First-principles data

We ran r2SCAN meta-GGA on the Σ9 (114)[1-10] symmetric tilt grain boundary in bcc W (0 K tensile test along the boundary normal without Poisson contraction, 34-site bicrystal, smallest width 4.5 Å, boundary separation 13 Å, cutoff energy 520 eV, strain referenced to the pristine bicrystal length, tensile positive) (remark: not fully relaxed) and found that its normal stress under 14.25% tensile strain is 20.9 GPa and its normal stress under 15% tensile strain is 22.0 GPa. We ran GGA-PBEsol on interstitial O at the Σ5 (210)[001] symmetric tilt grain boundary in fcc Cu (boundary area 0.14 nm² per oxygen atom, laterally clamped tension normal to the boundary at 0 K, bicrystal with 30 sites, least width 3.6 Å, boundary spacing 12 Å, clean bicrystal length as gauge length, tension counted positive) (remark: a rearranged structure's, as it has already given way in part) and found that its normal stress under 9% tensile strain is 6.1 GPa, its normal stress under 12% tensile strain is 10.3 GPa, its normal stress under 13.5% tensile strain is 12.0 GPa and its normal stress under 14.25% tensile strain is 12.7 GPa. We ran r2SCAN meta-GGA on interstitial C at the Σ3 (111)[1-10] symmetric tilt grain boundary in bcc Mo (one C atom per 0.17 nm² of boundary, pulled along its normal at 0 K with the lateral lattice held, 30-site bicrystal 4.5 Å across at its narrowest with boundaries 14 Å apart, strain counted from the clean bicrystal's length, tension positive) and found that its normal stress under 0% tensile strain is -5.4 GPa, its normal stress under 3% tensile strain is 6.6 GPa, its normal stress under 6% tensile strain is 16.0 GPa, its normal stress under 9% tensile strain is 23.2 GPa, its normal stress under 12% tensile strain is 28.4 GPa and its normal stress under 15% tensile strain is 31.8 GPa.